First-principles data

PET-OMat-S+D3(BJ) (machine-learned potential) predicts that RbHS (Cmcm) (at 1.5 GPa) has a V/N of 22.6 Å³ per atom. PBEsol predicts that CdSiN$_{2}$ (I$\bar{4}$2d) has a V/N of 11.8 Å³ per atom. r2SCAN+rVV10 predicts that ordered WSe$_{0.5}$STe$_{0.5}$ (Cm) (-1% uniaxial strain along [001]) has a V/N of 20.6 Å³ per atom. r2SCAN+D3(BJ) gives ZrTaSnS$_{6}$ (P3m1) a V/N of 21.6 Å³ per atom. r2SCAN+D3(BJ)+SOC gives BaPtInSn$_{2}$ (Imm2) a V/N of 26.6 Å³ per atom. PET-MAD-S 1.6 (machine-learned potential) gives Au$_{3}$NbSe$_{4}$ (P$\bar{4}$3m) a V/N of 27.1 Å³ per atom. PET-MAD-S 1.6 (machine-learned potential) gives RaSrSeTe (R3m) a V/N of 38.7 Å³ per atom. HISS gives RbCdIrBr$_{5}$Cl (P1) a V/N of 33.9 Å³ per atom. PBEsol predicts that BaLa$_{2}$O$_{4}$ (Cmcm) has a V/N of 17.9 Å³ per atom. r2SCAN+D3(BJ)-ATM gives ZrRhPdCu (Pmmm) a V/N of 14.9 Å³ per atom. vdW-DF-C09 predicts that CaSc$_{2}$Te$_{3}$ (P$\bar{3}$m1) has a V/N of 26.6 Å³ per atom. r2SCAN predicts that BaAg$_{2}$TiF$_{8}$ (P2/m) has a V/N of 15.7 Å³ per atom.